Compound	Space group	Case	Theory	Calculated energy band gap [eV]
Cs2LiYI6	Fm-3m	+1% uniaxial strain along [110]	DFT-HSE06	4.05
MgPt$_4$PdSb	#123	+1.5% biaxial strain in the (001) plane, other dimensions held	HSEsol	0.00